Calculated properties

SrCaRuH6 [F-43m] by r2SCAN meta-GGA → Debye temperature from elastic constants 460.8 K
ScHfIr2, (100) surface slab, ≈9-Å-thick layer, film plane {110} in the underlying cubic frame, outermost Ir exchanged for Pt by r2SCAN meta-GGA → work function φ 4.01 eV
GaBAs2 [P3m1], neutral B-on-Ga antisite (site 1 of 3), 48-atom supercell by r2SCAN meta-GGA → average outward relaxation of the first-neighbor shell around the defect -0.223 Å, maximum displacement of a host atom from its unrelaxed position 0.251 Å
Hf2Co2In, (100) surface slab, slab thickness of about 7 Å, surface indexed in the ordered cell by HSE06 hybrid DFT → work function φ 3.58 eV